Calculated properties

When gaseous MoCpMe(CO) (name: carbonyl(cyclopentadienyl)(methyl)molybdenum) is calculated with ωB97M-V//ωB97X-D3(BJ) (remark: not checked against measurements; a ground state's spin is unsure), the ionization energy without geometry relaxation is 7.00 eV, the adiabatic ionization energy is 6.21 eV, the vertical electron affinity is 0.99 eV and the electron affinity E(optimized neutral) − E(optimized anion) is 1.18 eV.
When gaseous Ti(NH2) (name: amidotitanium) is calculated with CCSD(T)//ωB97X-D3(BJ) (remark: not checked against measurements), the ionization energy without geometry relaxation is 6.30 eV, the adiabatic ionization energy is 6.29 eV, the vertical electron affinity is 0.81 eV, the electron affinity E(optimized neutral) − E(optimized anion) is 0.86 eV and the anion vertical detachment energy is 0.86 eV.
When gaseous GeH2(tBu) (name: (tert-butyl)dihydridogermanium) is calculated with ωB97M-V//ωB97X-D3(BJ) (remark: not checked against measurements), the ionization energy without geometry relaxation is 7.76 eV, the adiabatic ionization energy is 6.94 eV, the vertical electron affinity is 0.92 eV, the electron affinity E(optimized neutral) − E(optimized anion) is 1.59 eV and the anion vertical detachment energy is 2.06 eV.
We ran PBE0-D3(BJ)//ωB97X-D3(BJ) on gaseous GeH (name: germylidyne radical) (remark: not checked against measurements) and found that its ionization energy without geometry relaxation is 7.83 eV, its adiabatic ionization energy is 7.84 eV, its vertical electron affinity is 1.20 eV, its electron affinity E(optimized neutral) − E(optimized anion) is 1.22 eV and its anion vertical detachment energy is 1.21 eV.
When gaseous Al(iPr)3 (name: triisopropylaluminium) is calculated with PBE0-D3(BJ)//ωB97X-D3(BJ), the ionization energy without geometry relaxation is 8.12 eV and the adiabatic ionization energy is 7.47 eV.
When gaseous SnH2Me2 (name: dihydridodimethyltin) is calculated with CCSD(T)//ωB97X-D3(BJ) (remark: not checked against measurements), the ionization energy without geometry relaxation is 10.20 eV and the adiabatic ionization energy is 9.23 eV.
We ran B2GP-PLYP-D3(BJ)//ωB97X-D3(BJ) on gaseous RuH(CO)4 (name: tetracarbonylhydridoruthenium) (remark: not checked against measurements) and found that its ionization energy without geometry relaxation is 7.90 eV, its adiabatic ionization energy is 7.02 eV, its vertical electron affinity is 2.23 eV, its electron affinity E(optimized neutral) − E(optimized anion) is 2.86 eV and its anion vertical detachment energy is 3.73 eV.
When gaseous GeMeI (name: iodo(methyl)germanium) is calculated with B2GP-PLYP-D3(BJ)//ωB97X-D3(BJ) (remark: not checked against measurements), the ionization energy without geometry relaxation is 8.62 eV, the adiabatic ionization energy is 8.36 eV and the electron affinity E(optimized neutral) − E(optimized anion) is 1.25 eV.